## In5CuNi2 [Imm2], pressure: 4 GPa
HSE06 results
density of states within about 0.2 eV of the Fermi level: 0.341 states/eV per atom

## La2AuCdSi2 [P-6m2], on the lattice of La2AuZnSi2
vdW-DF-cx results
density of states within about 0.2 eV of the Fermi level: 0.832 states/eV per atom

## Ga2GeN [P63/mmc]
rSCAN results
density of states within about 0.2 eV of the Fermi level: 0.319 states/eV per atom

## L12 GaFe3 [Pm-3m], uniaxially strained by +2% along [110], zero transverse strain
SCAN results
density of states within about 0.2 eV of the Fermi level: 0.454 states/eV per atom
mean Fermi velocity: 3.467 10⁵ m/s
spin polarisation near the Fermi level: -43.98 %
largest spin moment on one atom: 2.539 μB
experiment: unstrained GaFe3 (Fm-3m): ordered moment 2.18 μB (for Fe, 298 K, site D)